Calculated properties

## amorphous gallium-zinc oxide (1:2 Ga:Zn), Zn atom (bonded to 4 O at 1.91 to 2.10 Å), defect-free, quenched sample 6
HSE06 on r2SCAN geometries results
remark: such values missed their lab check; a learned potential made the glass
⁶⁷Zn C_Q: 19.0 MHz